{"formula": "Mg₈Hg₃ZnSe₁₂ (323) surface", "sg": "No. 1", "xc": "DFT (r2SCAN)", "surface energy γ [J m⁻²]": 0.4}
{"formula": "Fe₄Ni₃ (101) surface", "sg": "No. 139", "xc": "DFT (r2SCAN)", "surface energy γ [J m⁻²]": 2.6}